crystal & case & theory & remark & result \\
\hline
Si(100)-(2×1), with one F on each dimer atom & etch step (*Si)2(*SiF)SiF + H(g) → (*Si)2SiHF + *SiF• (H• breaking the Si-Si dimer bond), 1.18 nm² cell & r2SCAN+rVV10 & this method missed its lab check on barriers; no saddle was found; semilocal DFT tends to lower or remove radicals' barriers & energy barrier from the start of the reaction path 0.00 eV \\
methyl-functionalized amorphous SiO2 (model of SiOCH) with 2.8 Si-CH3/nm² and 1.4 OH/nm² & reaction O-H* + HfCp2Me2 → O-Hf(C5H5)2Me* + CH4 (HfCp2Me2 = bis(cyclopentadienyl)dimethylhafnium), lateral cell area: 1.45 nm² & rev-vdW-DF2//r2SCAN+rVV10 & r2SCAN+rVV10 missed its lab check on barriers; one patch of a glass that a learned potential made; the slab may have a lower form & reaction barrier from the adsorbed state 0.42 eV; energy of the transition state with respect to the separated reactants -0.25 eV \\